At the HSE06 on r2SCAN geometries level, a Zn atom (bonded to 4 O; 2.32 Å from the defect) at an O vacancy (charge +2; the missing O was bonded to 2 Ga and 1 Zn; nearest metals Ga at 1.8 Å, Ga at 2.0 Å, Zn at 2.3 Å, Zn at 3.0 Å and Zn at 3.7 Å) in low-density amorphous InGaZnO4 (5.24 g/cm³) (remark: such values missed their lab check; a learned potential made the glass; includes a lasting rearrangement of the glass) shows a C_Q(⁶⁷Zn) of -32.1 MHz.

According to LAK on r2SCAN geometries, a Zn atom (bonded to 4 O; 3.81 Å from the defect) at interstitial H (charge +1; as a hydroxyl; nearest metals Zn at 2.5 Å, Zn at 2.5 Å, Zn at 2.6 Å, Zn at 2.6 Å and Zn at 2.6 Å) in amorphous In-Zn oxide (In:Zn = 1:3) (remark: such values missed their lab check; a learned potential made the glass; includes a lasting rearrangement of the glass; the sign means little, as η is near 1) has a C_Q(⁶⁷Zn) of -23.9 MHz.

At the r²SCAN level, a Zn atom (bonded to 5 O; to 4 O without the defect; 2.67 Å from the defect) at interstitial H (charge -1; as H on metal; nearest metals Zn at 1.7 Å, In at 1.9 Å, In at 2.6 Å, Zn at 2.7 Å and In at 3.0 Å) in amorphous oxide with a metal composition of In:Ga:Zn = 2:1:1 (remark: such values missed their lab check; a learned potential made the glass; usually not the lowest form at this charge) shows a C_Q(⁶⁷Zn) of -22.7 MHz and a quadrupolar asymmetry of 0.25.

According to LAK on r2SCAN geometries, a Zn atom (bonded to 4 O; 3.63 Å from the defect) at an O vacancy holding one H (charge +1; as H on metal; the missing O was bonded to 3 In and 1 Zn; nearest metals In at 2.1 Å, In at 2.3 Å, Zn at 2.3 Å, In at 2.4 Å and Zn at 3.2 Å) in amorphous In-Ga-Zn oxide (In:Ga:Zn = 4:2:3) (remark: such values missed their lab check; a learned potential made the glass) has a C_Q(⁶⁷Zn) of 15.0 MHz.

According to LAK on r2SCAN geometries, a Zn atom (bonded to 5 O; 2.98 Å from the defect) at interstitial H (charge -1; as H on metal; nearest metals In at 1.9 Å, Zn at 1.9 Å, Zn at 3.0 Å, In at 3.1 Å and In at 3.3 Å) in amorphous oxide with a metal composition of In:Ga:Zn = 5:1:6 (remark: such values missed their lab check; a learned potential made the glass; usually not the lowest form at this charge; the sign means little, as η is near 1) has a C_Q(⁶⁷Zn) of -19.7 MHz.